[PBE+D2] molybdenum selenide (MoSe2), isolated sheet, double layer, 180° relative rotation, Se facing a hollow of the other layer: electron affinity = 3.92 eV
[hybrid DFT (HSE06)] bismuth selenide (Bi2Se3), isolated sheet, double layer, interlayer rotation 180°, Se–Se eclipsed across the interface: electron affinity = 4.89 eV
[DFT (LDA)] Ga2 Se1 Te1, isolated sheet (remark: doubtful): electron affinity = 4.18 eV
[DFT (LDA)] Al2 Se1 Te1, isolated sheet, 2L, parallel, top-layer Se over bottom-layer Te (remark: doubtful): electron affinity = 3.67 eV
[DFT (LDA)] tungsten sulfide (WS2), isolated sheet, double layer, 180° relative rotation, S facing a hollow of the other layer: electron affinity = 4.09 eV
[r²SCAN+D3(BJ)] Ge1 S1 Se1, isolated sheet, 180°-twisted bilayer, S-on-Se stacking (remark: doubtful: the smearing may have much effect on the result): electron affinity = 5.67 eV
[SCAN] WSeTe, sheet, two layers, turned 180°, Te over W (remark: doubtful): electron affinity = 4.65 eV
[DFT (LDA)] hafnium selenide (HfSe2), isolated sheet, two monolayers in the same orientation, selenium above selenium: electron affinity = 5.34 eV
[rev-vdW-DF2] Sb2 Sn1 Te4, isolated sheet: electron affinity = 4.45 eV
[DFT (LDA)] Mo1 Se1 Te1, isolated sheet, double layer, 180° relative rotation, Te facing a hollow of the other layer (remark: doubtful): electron affinity = 4.75 eV
[PBE+D3] Sb2SSeTe, sheet, two layers, parallel, Te over Se (remark: doubtful): electron affinity = 5.52 eV
[SCAN] InSe, sheet: electron affinity = 4.32 eV
[r²SCAN+D3(BJ)] Mo1 S1 Te1, isolated sheet (remark: doubtful): electron affinity = 4.91 eV
[optB88-vdW] indium sulfide (InS), isolated sheet, double layer, interlayer rotation 180°, S–S eclipsed across the interface: electron affinity = 5.25 eV
[hybrid DFT (HSE06)] indium telluride (InTe), isolated sheet, double layer, interlayer rotation 180°, Te–Te eclipsed across the interface: electron affinity = 3.72 eV
[HSEsol] In2S3, sheet, two layers, parallel, S over S: electron affinity = 5.76 eV
[PBE0@PBE] Bi2Se2Te, sheet, two layers, turned 180°, Se over Bi: electron affinity = 4.29 eV
[PBE+D3] Bi1 Sb1 Te3, isolated sheet, untwisted bilayer, Te over a subsurface Te site of the other layer (remark: doubtful): electron affinity = 4.46 eV
[PBE+D3(BJ)] indium gallium selenide (InGaSe2), isolated sheet, double layer, interlayer rotation 180°, Se–Se eclipsed across the interface (remark: doubtful): electron affinity = 4.34 eV
[HSE06@PBE] HfS2, sheet, two layers, turned 180°, S over S: electron affinity = 4.90 eV
[rev-vdW-DF2] tungsten telluride (WTe2), isolated sheet, double layer, interlayer rotation 180°, Te–Te eclipsed across the interface: electron affinity = 3.79 eV
[DFT-PBE] titanium selenide (TiSe2), isolated sheet, 180°-twisted bilayer, Se-on-Ti stacking: electron affinity = 5.65 eV
[DFT (r2SCAN)] Ga2SeS, sheet, two layers, turned 180°, Se over S (remark: doubtful): electron affinity = 4.04 eV
[vdW-DF-cx] MnBi2Te4, sheet: electron affinity = 3.88 eV